We ran HSE06-D3(BJ)//r2SCAN+rVV10 on tricarbonyl(trimethylenemethane)ruthenium adsorbed on a full inhibitor layer of butanethiol (bound by BuSH → C4H9S* + H*; 0.7 per nm²) on dried a-SiO₂ with strained, exposed Si sites and 1.4 free OH/nm² (in-plane cell area 1.45 nm²) (remark: not checked against measurements; one patch of a glass that a learned potential made; the slab has a lower form) and found that its molecular ΔE_ads (negative for binding) is -0.73 eV.
We ran r2SCAN+rVV10 on aniline adsorbed on Ge(100) (2×1) reconstructed surface with every dimer atom capped by one H (in-plane cell area 1.28 nm²) (remark: not checked against measurements) and found that its molecular ΔE_ads (negative for binding) is -0.39 eV.
When methoxo(methyl)bis(methylcyclopentadienyl)hafnium adsorbed on a full inhibitor layer of aniline (bound by aniline → C6H6N* + ½ H2; 2.7 per nm²) on clean W(110) surface (in-plane cell area 1.48 nm²) is calculated with optB88-vdW//r2SCAN+rVV10 (remark: not checked against measurements), the molecular ΔE_ads (negative for binding) is -1.18 eV.
We ran r2SCAN+rVV10 on MoO2Cl2 adsorbed on a full inhibitor layer of CF3C2H4SH (bound by CF3C2H4SH → C3H4SF3* + ½ H2; 5.9 per nm²) on clean Mo(110) surface (in-plane cell area 1.54 nm²) (remark: not checked against measurements; it binds more strongly between the inhibitors) and found that its molecular ΔE_ads (negative for binding) is -0.33 eV.
We ran optB88-vdW//r2SCAN+rVV10 on Hf(NO3)4 adsorbed on a full inhibitor layer of butanethiol (bound by BuSH + OH* → C4H9S* + H2O; 3.3 per nm²) on amorphous HfO2 with 6.7 OH per nm² (1.19 nm² cell) (remark: not checked against measurements; includes a rearrangement of the surface; one patch of a glass that a learned potential made) and found that its molecular ΔE_ads (negative for binding) is -1.38 eV.
We ran r2SCAN+rVV10 on H2 adsorbed on a full inhibitor layer of N,N-dimethylaniline (bound by PhNMe2 → C8H10N* + ½ H2; 2.2 per nm²) on pristine TiN(100) (in-plane cell area 1.78 nm²) (remark: this method missed its lab check on layers' densities and losses) and found that its molecular ΔE_ads (negative for binding) is -0.08 eV.
When bis(ethylcyclopentadienyl)ruthenium adsorbed on a full inhibitor layer of 3-hexyne (bound by hexyne + H* → C6H11*; 2.7 per nm²) on a-MoO₃ with 4.1 OH/nm² (Mo native oxide model) (in-plane cell area 1.46 nm²) is calculated with HSE06-D3(BJ)//r2SCAN+rVV10 (remark: not checked against measurements; one patch of a glass that a learned potential made), the molecular ΔE_ads (negative for binding) is -0.68 eV.
We ran HSE06-D3(BJ)//r2SCAN+rVV10 on HfCl4 adsorbed on a full inhibitor layer of aniline (bound by aniline → C6H6N* + H*; 2.7 per nm²), less one molecule per cell, on adsorbate-free amorphous Al₂O₃ (in-plane cell area 1.11 nm²) (remark: not checked against measurements; one patch of a glass that a learned potential made) and found that its molecular ΔE_ads (negative for binding) is -2.10 eV.
When tetrakis(dimethylamido)hafnium adsorbed on a full inhibitor layer of benzoic acid (bound by PhCOOH + NH2* → C7H5O2* + NH3; 4.3 per nm²), less one molecule per cell, on amorphous Si3N4 with 4.3 NH2 and 4.3 NH per nm² (1.16 nm² cell) is calculated with rev-vdW-DF2//r2SCAN+rVV10 (remark: not checked against measurements; one patch of a glass that a learned potential made; the slab has a lower form), the molecular ΔE_ads (negative for binding) is -0.66 eV.
We ran optB88-vdW//r2SCAN+rVV10 on bis(ethylcyclopentadienyl)ruthenium adsorbed on a full inhibitor layer of aniline (bound by aniline → C6H6N* + H*; 2.7 per nm²) on bare NiSi(010), in the setting Pnma, whose b is the shortest axis (1.13 nm² cell) (remark: not checked against measurements; the slab has a lower form) and found that its molecular ΔE_ads (negative for binding) is -1.23 eV.
We ran ωB97M-V//r2SCAN+rVV10 on HfCl4 adsorbed on a full inhibitor layer of (dimethylamino)trimethylsilane (bound by SiMe3(NMe2) + H* → SiC3H9* + C2H7N; 3.4 per nm²) on Si(100)(2×1) saturated with one OH/H pair per dimer (all OH on one side of the row) (in-plane cell area 1.18 nm²) (remark: not checked against measurements) and found that its molecular ΔE_ads (negative for binding) is -0.35 eV.
We ran optB88-vdW//r2SCAN+rVV10 on MoO2Cl2 adsorbed on a full inhibitor layer of (dimethylamino)trimethylsilane (bound by SiMe3(NMe2) → SiC5H14N* + H*; 2.7 per nm²), less one molecule per cell, on clean (111) face of CoSi₂ exposing a Si-Co-Si triple layer (in-plane cell area 1.10 nm²) (remark: not checked against measurements) and found that its molecular ΔE_ads (negative for binding) is -2.37 eV.
We ran rev-vdW-DF2//r2SCAN+rVV10 on tricarbonyl(trimethylenemethane)ruthenium adsorbed on a full inhibitor layer of acetone (bound by acetone → C3H5O* + ½ H2; 4.4 per nm²) on clean Ru(0001) surface (in-plane cell area 1.57 nm²) (remark: not checked against measurements; it binds more strongly between the inhibitors) and found that its molecular ΔE_ads (negative for binding) is -0.61 eV.
We ran optB88-vdW//r2SCAN+rVV10 on MoCl5 adsorbed on a full inhibitor layer of aniline (bound by aniline → C6H6N* + ½ H2; 3.9 per nm²) on bare Cu(100) (1.01 nm² cell) (remark: not checked against measurements; it binds more strongly between the inhibitors; the adsorbed precursor is ionized, so this holds only at about one per cell) and found that its molecular ΔE_ads (negative for binding) is -1.25 eV.
We ran rev-vdW-DF2//r2SCAN+rVV10 on MoO2Cl2 adsorbed on a full inhibitor layer of aniline (bound by aniline → aniline*; 1.3 per nm²) on clean Ir(111) surface (in-plane cell area 1.59 nm²) (remark: not checked against measurements) and found that its molecular ΔE_ads (negative for binding) is -2.29 eV.
When H2 adsorbed on amorphous Ta2O5 with 4.7 OH per nm², carrying the product of Ru(PhEt)(Et-chd) → RuC8H12* + C8H10* (and then C8H10 leaves to the gas) (1.27 nm² cell) is calculated with r2SCAN+rVV10 (remark: not checked against measurements; includes a rearrangement of the surface; one patch of a glass that a learned potential made; the precursor's own reaction is doubtful; the slab has a lower form), the molecular ΔE_ads (negative for binding) is -0.19 eV.